LAK on r²SCAN geometries predicts that Cd-substituted ZnO (P63mc, Zn-site dopant fraction 1.39%, dopant density 5.9×10²⁰ cm⁻³) (periodic dopants in charge state q = 0, undoped lattice parameters from r2SCAN, w/o SOC) (remark: not checked against measurements) has a shift of the valence band maximum on doping, referenced to the host atomic cores of 0.008 eV, a VBM spectral weight of 99 %, a Cd contribution to the valence band maximum of 0.3 %, a CBM shift upon doping, with host-core alignment of -0.015 eV, a band-unfolding weight of the CBM state of 100 % and a Cd contribution to the conduction band minimum of 1.9 %.
r²SCAN predicts that F-43m AlP containing 3.8×10²⁰ cm⁻³ of Te_P defects (1.56% of P sites) (periodic dopants in charge state q = 0, undoped lattice parameters from r2SCAN, w/o SOC) (remark: not checked against measurements) has a shift of the valence band maximum on doping, referenced to the host atomic cores of -0.019 eV, a VBM spectral weight of 99 %, a Te contribution to the valence band maximum of 1.4 %, a CBM shift upon doping, with host-core alignment of -0.034 eV, a band-unfolding weight of the CBM state of 99 % and a Te contribution to the conduction band minimum of 1.4 %.
HSE06 on r²SCAN geometries gives Si3Ge (P-4m2) with a substitutional Sb concentration of 3.8×10²⁰/cm³ (1.04% of Si lattice sites) (ordered alloy host, neutral dopants in a periodic supercell, site with 2 Si and 2 Ge neighbors, lattice fixed at undoped r2SCAN values, C_2v site, without spin-orbit coupling) (remark: not checked against measurements; another form is close in energy, and other methods may prefer it) a shift of the valence band maximum on doping, referenced to the host atomic cores of -0.019 eV, a VBM spectral weight of 100 %, a Sb contribution to the valence band maximum of 1.3 %, a CBM shift upon doping, with host-core alignment of -0.053 eV, a band-unfolding weight of the CBM state of 100 % and a Sb contribution to the conduction band minimum of 1.9 %.
LAK on r²SCAN geometries predicts that the monoclinic β polymorph of Ga2O3 (C2/m) with Ga-site Pb doping (site fraction 8.33%, dopant density 3.2×10²¹/cm³) (uncharged dopants in a regular array, each next to 6 oxygen atoms, r2SCAN lattice as before doping, mirror-only site symmetry, SOC ignored) (remark: not checked against measurements; its carriers are neither clearly free nor bound) has a shift of the valence band maximum on doping, referenced to the host atomic cores of -0.037 eV, a VBM spectral weight of 81 %, a Pb contribution to the valence band maximum of 0.5 % and an exchange splitting of the valence band maximum (minority minus majority spin) of 0.067 eV.
LAK on r²SCAN geometries predicts that bulk GaAs (F-43m) in which Sb substitutes for 6.25% of the As (N_Sb = 1.4×10²¹ cm⁻³) (periodic dopants in charge state q = 0, undoped lattice parameters from r2SCAN, w/o SOC) (remark: not checked against measurements) has a shift of the valence band maximum on doping, referenced to the host atomic cores of 0.089 eV, a VBM spectral weight of 96 %, a Sb contribution to the valence band maximum of 11 %, a CBM shift upon doping, with host-core alignment of 0.073 eV, a band-unfolding weight of the CBM state of 91 % and a Sb contribution to the conduction band minimum of 1.6 %.
LAK on r²SCAN geometries predicts that the P63mc phase of ZnO incorporating 1.2×10²¹ Mn atoms per cm³ in place of 2.78% of its Zn atoms (periodic dopants in charge state q = 0, undoped lattice parameters from r2SCAN, w/o SOC) (remark: not checked against measurements) has a shift of the valence band maximum on doping, referenced to the host atomic cores of -0.054 eV, a VBM spectral weight of 82 %, a Mn contribution to the valence band maximum of 1.7 %, an exchange splitting of the valence band maximum (minority minus majority spin) of 0.047 eV, a CBM shift upon doping, with host-core alignment of 0.033 eV and a band-unfolding weight of the CBM state of 99 %.
LAK on r²SCAN geometries gives β-Ga2O3 (C2/m) with B on 1.67% of the Ga sites (6.3×10²⁰ cm⁻³) (periodic array of neutral dopants, site beside 4 O, at the undoped r2SCAN lattice, site symmetry m, no spin-orbit coupling) (remark: not checked against measurements; another form is close in energy, and other methods may prefer it) a shift of the valence band maximum on doping, referenced to the host atomic cores of -0.002 eV, a VBM spectral weight of 90 %, a B contribution to the valence band maximum of 0.0 %, a CBM shift upon doping, with host-core alignment of 0.011 eV, a band-unfolding weight of the CBM state of 99 % and a B contribution to the conduction band minimum of 0.2 %.
TASK on r²SCAN geometries gives P-doped Si3Ge (P-4m2, 1.04% of Si sites substituted, 3.8×10²⁰ cm⁻³) (ordered alloy, q = 0 dopants in a periodic supercell, 4 Si first neighbours, undoped-host r2SCAN lattice parameters, -42m site symmetry, scalar-relativistic) (remark: not checked against measurements; another form is close in energy, and other methods may prefer it) a shift of the valence band maximum on doping, referenced to the host atomic cores of -0.028 eV, a VBM spectral weight of 99 %, a P contribution to the valence band maximum of 0.5 %, a CBM shift upon doping, with host-core alignment of -0.039 eV, a band-unfolding weight of the CBM state of 100 % and a P contribution to the conduction band minimum of 0.7 %.